First-principles data

We ran r2SCAN+SOC on Hg-site Sb (site 1 of 2) in ordered Mg0.2Hg0.4Zn0.4Te (#160) (site fraction 1/8) (remark: doubtful: it includes the strain energy of another functional's geometry) and found that its ΔE_sub is 2.00 eV.
When neutral Ca on the Sr site in ordered Sr0.75Ca0.25O (#221) (32-atom cell, chemical potentials of the pure elements) is calculated with r2SCAN, the defect formation energy is -0.39 eV.